First-principles data

[HISS] NbRh₅In₄ (space group #123), (101) surface plane, 11.9 Å film: E_vac − EF = 3.84 eV
[GGA-PBEsol] La₄Pd₂Sn₅ (space group #12), (110) surface plane, 8.6 Å film: average DOS within approximately ±0.2 eV of the Fermi level = 0.682 states/eV per atom
[r²SCAN] Ti₃Ga (space group #223), Al substitutional on Ga, 1 in 8: substitutional energy = 0.44 eV
[BEEF-vdW] KTcO3 (space group P21/m), (001) surface, 19.6 Å film (remark: doubtful: it includes the strain energy of another functional's geometry): γ_surf = 0.15 J/m²
[GGA-PBEsol] MoMnAs, (110)-oriented film, about 8 Å thick (on the ordered crystal's own axes): net magnetization = 0.17 μ_B/atom
[DFT-LDA] alpha-Zn₃P₂ (space group #137), W substitutional on Zn (site 1 of 3), 1 in 24 (remark: doubtful: it includes the strain energy of another functional's geometry): substitutional energy = 1.93 eV
[r2SCAN+D3(BJ)] Bi₄TeSeS (space group #11): average volume per atom = 31.4 A^3/atom
[GGA-PBEsol] Au₃Ag₇Al (space group #143), neutral Ag-on-Au antisite defect, 33-atom cell, from the pure elements: formation energy = 0.17 eV
[DFT-LDA] PtTe5 (space group P2/m), (100) surface, 10.2 Å film (remark: doubtful: it includes the strain energy of another functional's geometry): γ_surf = 0.42 J/m²
[r2SCAN+D3(BJ)] TiPt₄Se₁₀ (space group #164), neutral Se-on-Pt antisite defect (site 2 of 2), 45-atom cell: average DOS within approximately ±0.4 eV of the Fermi level = 0.222 states/eV per atom
[r2SCAN+D3(BJ)+SOC] YSc₂RhAl₃Si₂ (space group #38): average DOS within approximately ±0.4 eV of the Fermi level = 0.317 states/eV per atom
[HISS] Mg₂Al₃B₁₀ (space group #191), P substitutional on B (site 2 of 3), 10% P: average DOS within approximately ±0.4 eV of the Fermi level = 0.095 states/eV per atom
[HSEsol] BeTl₂GeTe₄ (space group #121), (001) surface plane, 6.5 Å film: valence band maximum below the vacuum level = 4.99 eV
[PET-OMat-S (machine-learned potential)] La₃Au₃AlGa₅ (space group #8): Hill-averaged shear modulus GH = 32.51 GPa, polycrystalline Young's modulus (Hill) = 84.31 GPa, maximum phonon frequency at Γ (simulation cell) = 274.3 cm⁻¹, LaAuGa₂–LaAuAl₂ mixing energy (R-3m endmembers as reference) = 0.059 meV atom⁻¹, Voigt-Reuss-Hill Poisson ratio ν_VRH = 0.297, longitudinal wave velocity of the polycrystalline aggregate = 3.630 km/s
[rev-vdW-DF2] Sn₅SiGe₆ (space group #1): average DOS within approximately ±0.4 eV of the Fermi level = 0.108 states/eV per atom
[HSE] SmBi₂O₄Cl (space group #123) (remark: doubtful: the run may have ended in a false, metastable or unconverged electronic or spin state): average DOS within approximately ±0.4 eV of the Fermi level = 0.268 states/eV per atom, spin polarisation in the vicinity of the Fermi level = 99.99 %
[DFT-LDA] In₃Ga₃P₅As (space group #156), neutral vacant P site (site 4 of 5), 36-atom cell, from the pure elements (remark: doubtful: it includes the strain energy of another functional's geometry): formation energy = 2.72 eV
[MACE-MPA-0 (machine-learned potential)] MgZn₃Si₂O₈ (space group #44), Al substitutional on Mg, 1 in 4: substitutional energy = 0.43 eV
[PET-OMat-S (machine-learned potential)] TiPt₂CuAl₂ (space group #10), (110) surface plane, 3.8 Å film: γ_surf = 1.06 J/m²
[r²SCAN] TaPd (space group #123), (110) surface plane, 3.9 Å film: average DOS within approximately ±0.2 eV of the Fermi level = 0.948 states/eV per atom
[HSE12s] Ga₆Al₂N₅As₃ (space group #1), neutral vacant N site (site 1 of 5), 32-atom cell: average DOS within approximately ±0.4 eV of the Fermi level = 0.083 states/eV per atom
[HSE] ZrP₂O₇ (space group #58): computed largest energy gap near the Fermi level = 6.113 eV, computed ε(lowest unoccupied) − ε(highest occupied) = 6.113 eV
[vdW-DF2] Yb2CdS4 (space group I41/amd), In substituting for Cd, 1 in 4: average DOS within approximately ±0.4 eV of the Fermi level = 0.079 states/eV per atom
[GGA-PBEsol] LaLuCu2O2Se2 (space group P4mm), neutral Cu-on-Lu antisite, 32-atom cell (remark: doubtful: the moment doesn't fit the electron count, so bands are partly filled on this k-mesh): net magnetic moment of the simulation cell (spin only) = 0.945 μ_B, highest spin magnetic moment among all atomic sites = 0.531 μ_B
[r²SCAN] Pt₄Cu₃ (space group #139): a-axis length = 2.746 angstrom, lattice constant c = 25.42 angstrom, crystallographic density Dx = 16.82 g cm⁻³, mean nearest-neighbour distance = 2.589 angstrom, shortest interatomic distance = 2.480 angstrom
[r²SCAN] Ca2Cu4ZnGa3 (space group P-4m2), neutral Cu-on-Ga antisite (5-fold site), 30-atom cell: mean radial displacement of the defect's first coordination shell (positive outward) = -0.095 angstrom, maximum host-atom displacement Δr_max = 0.281 angstrom
[r2SCAN+SOC] Ag₂Hg₇P₈Br₆ (space group #12), Pd substitutional on Ag, 1 in 4: computed largest energy gap near the Fermi level = 0.501 eV, computed ε(lowest unoccupied) − ε(highest occupied) = 0.000 eV
[r²SCAN] Mn3Pd4Zn (space group I4/mmm), neutral Mn vacancy (next to 4 Mn and 8 Pd), 32-atom cell, from the pure elements: formation energy = 1.90 eV
[HSE] Cr₂FeGaN (space group #123) (remark: doubtful: the result may owe much to the strain of another method's geometry): average DOS within approximately ±0.4 eV of the Fermi level = 0.312 states/eV per atom, spin polarisation in the vicinity of the Fermi level = -28.60 %
[r²SCAN] Rh₃In₃Ga (space group #166): a-axis length = 8.784 angstrom, lattice constant c = 5.538 angstrom
[r²SCAN] V (space group #229), substitutional Co dopant, 6.25% Co: a-axis length = 2.959 angstrom, average of the 8 shortest interatomic distances from the doping site = 2.544 angstrom, relative variation of the volume per atom = -2.236 %
[GGA-PBEsol] Si₂Te, 2D form: E_vac − EF = 4.04 eV